First-principles data

rock-salt CdS (Fm-3m), started as rocksalt | PBE+D4 | energy relative to zinc blende: 52.36 meV per atom
NiAs-type aluminum arsenide (P6₃/mmc) | DFT (PBE) (remark: doubtful: it includes the strain energy of another functional's geometry) | energy relative to zinc blende: 244.8 meV per atom
GaP (P63/mmc) | GFN1-xTB (tight binding) | energy relative to zinc blende: 405.5 meV per atom
ZnSe (zinc selenide) (P4/nmm) | PET-MAD-S 1.6 (machine-learned potential) (remark: doubtful: it includes the strain energy of another functional's geometry) | energy relative to zinc blende: 194.0 meV per atom